Simulation summary

tetragonal CaHf2Ir2 in I4/mmm, tetragonal / GGA-PBEsol / ρλ perpendicular to the c-axis 19.71 10⁻¹⁶ Ω m² / c-axis resistivity–mean free path product 13.20 10⁻¹⁶ Ω m² / Poisson's ratio νH in the Hill approximation 0.376 / vL (polycrystal) 3.859 km/s / S-wave velocity of the polycrystalline material 1.719 km/s / θD^el 207.6 K
tetragonal IrPd in P4/mmm, tetragonal / r2SCAN+rVV10 / ρλ perpendicular to the c-axis 4.974 10⁻¹⁶ Ω m² / c-axis resistivity–mean free path product 4.804 10⁻¹⁶ Ω m²
rhombohedral Sr2PdZn in R3m, rhombohedral / GGA-PBEsol / ρλ perpendicular to the c-axis 19.58 10⁻¹⁶ Ω m² / c-axis resistivity–mean free path product 18.70 10⁻¹⁶ Ω m² / Poisson's ratio νH in the Hill approximation 0.325 / vL (polycrystal) 2.960 km/s / S-wave velocity of the polycrystalline material 1.506 km/s / θD^el 158.2 K
L11 PdAg in R-3m, rhombohedral / r²SCAN / ρλ perpendicular to the c-axis 8.224 10⁻¹⁶ Ω m² / c-axis resistivity–mean free path product 13.60 10⁻¹⁶ Ω m²
Ni2SnSb in P-6m2, +2.4% biaxial strain in the (0001) plane / GGA-PBEsol / ρλ perpendicular to the c-axis 7.921 10⁻¹⁶ Ω m² / c-axis resistivity–mean free path product 18.65 10⁻¹⁶ Ω m² / elastic strain energy 12.36 meV per atom / mean in-plane normal stress in the tension-positive convention 5.062 GPa
rhombohedral ordered Ti0.2Hf0.8 in R-3m, rhombohedral / GGA-PBEsol / ρλ perpendicular to the c-axis 7.446 10⁻¹⁶ Ω m² / c-axis resistivity–mean free path product 7.380 10⁻¹⁶ Ω m²
tetragonal CaPtGaAl2 in I4mm, tetragonal / GGA-PBEsol / ρλ perpendicular to the c-axis 11.61 10⁻¹⁶ Ω m² / c-axis resistivity–mean free path product 12.52 10⁻¹⁶ Ω m² / Poisson's ratio νH in the Hill approximation 0.314 / vL (polycrystal) 4.638 km/s / S-wave velocity of the polycrystalline material 2.418 km/s / θD^el 302.2 K
α-Al, -3.6% uniaxial strain along [111] / LAK / ρλ perpendicular to the c-axis 5.206 10⁻¹⁶ Ω m² / c-axis resistivity–mean free path product 5.854 10⁻¹⁶ Ω m²
rhombohedral Ti2AlN in R3m, rhombohedral / GGA-PBEsol / ρλ perpendicular to the c-axis 12.78 10⁻¹⁶ Ω m² / c-axis resistivity–mean free path product 18.93 10⁻¹⁶ Ω m² / structural energy difference relative to the P63/mmc form 22.62 meV per atom
VNiGa in I4mm / r2SCAN+rVV10 / ρλ perpendicular to the c-axis 10.87 10⁻¹⁶ Ω m² / c-axis resistivity–mean free path product 14.76 10⁻¹⁶ Ω m²
rhombohedral ordered In0.5Al0.5Te in R-3m, rhombohedral / LDA / ρλ perpendicular to the c-axis 34.95 10⁻¹⁶ Ω m² / c-axis resistivity–mean free path product 23.67 10⁻¹⁶ Ω m²
tetragonal Ag3IrAu2 in P4/mmm, tetragonal / GGA-PBEsol / ρλ perpendicular to the c-axis 7.684 10⁻¹⁶ Ω m² / c-axis resistivity–mean free path product 22.89 10⁻¹⁶ Ω m² / Poisson's ratio νH in the Hill approximation 0.388 / vL (polycrystal) 3.799 km/s / S-wave velocity of the polycrystalline material 1.625 km/s / θD^el 216.0 K
rhombohedral Sc2C in R-3m, rhombohedral / GGA-PBEsol / ρλ perpendicular to the c-axis 12.99 10⁻¹⁶ Ω m² / c-axis resistivity–mean free path product 84.43 10⁻¹⁶ Ω m²
tetragonal Ag3Te2 in P4mm, tetragonal / GGA-PBEsol / ρλ perpendicular to the c-axis 20.64 10⁻¹⁶ Ω m² / c-axis resistivity–mean free path product 26.40 10⁻¹⁶ Ω m² / Poisson's ratio νH in the Hill approximation 0.394 / vL (polycrystal) 2.986 km/s / S-wave velocity of the polycrystalline material 1.249 km/s / θD^el 146.4 K
rhombohedral CaIrGaZn in R3m, rhombohedral / r²SCAN / ρλ perpendicular to the c-axis 10.78 10⁻¹⁶ Ω m² / c-axis resistivity–mean free path product 55.28 10⁻¹⁶ Ω m²
tetragonal Ta2Ga in I4/mmm, tetragonal / GGA-PBEsol / ρλ perpendicular to the c-axis 14.28 10⁻¹⁶ Ω m² / c-axis resistivity–mean free path product 9.435 10⁻¹⁶ Ω m²